According to r2SCAN+U, pyrochlore Lu2V2O7 in Fd-3m has a density of 7.71 g/cm³ and an energy above competing phases of 35 meV/atom.